tetragonal Si5Sn (No. 119) | PBEsol on HSE06 bands+SOC | hole mobility in the ab plane at room temperature 4329 cm² V⁻¹ s⁻¹
rhombohedral Te2Se (No. 160) | PBEsol on HSE06 bands+SOC | hole mobility in the ab plane at room temperature 75.50 cm² V⁻¹ s⁻¹ | 300 K hole mobility along the crystallographic c axis 77.22 cm² V⁻¹ s⁻¹ | in-plane averaged hole mobility μh (strained plane, T = 300 K) 75.50 cm² V⁻¹ s⁻¹ | hole mobility μ⊥ at room temperature (perpendicular to the strain plane) 77.22 cm² V⁻¹ s⁻¹
rhombohedral ordered Cd0.5Zn0.5S (No. 160) | PBEsol on HSE06 bands+SOC (remark: doubtful) | hole mobility in the ab plane at room temperature 41.84 cm² V⁻¹ s⁻¹ | 300 K hole mobility along the crystallographic c axis 19.07 cm² V⁻¹ s⁻¹ | 300 K mobility of holes in the loading direction 19.07 cm² V⁻¹ s⁻¹ | average hole mobility perpendicular to the stress at room temperature 41.84 cm² V⁻¹ s⁻¹
tetragonal B2NP (No. 115) | PBEsol on HSE06 bands+SOC (remark: doubtful: the k-mesh, or the interpolation on it, may be too coarse) | hole mobility in the ab plane at room temperature 267.6 cm² V⁻¹ s⁻¹ | 300 K hole mobility along the crystallographic c axis 209.8 cm² V⁻¹ s⁻¹ | in-plane averaged hole mobility μh (strained plane, T = 300 K) 238.7 cm² V⁻¹ s⁻¹ | hole mobility μ⊥ at room temperature (perpendicular to the strain plane) 267.6 cm² V⁻¹ s⁻¹